Calculated properties

1. Nb2CaO4 in Pbcm: DFT-r2SCAN calculated least direct gap 1.80 eV
2. In2O3 in Pbcn: DFT-HSE06 calculated band gap 2.53 eV [lab value: In2O3 (bixbyite, Ia-3): optical gap 3.71 eV]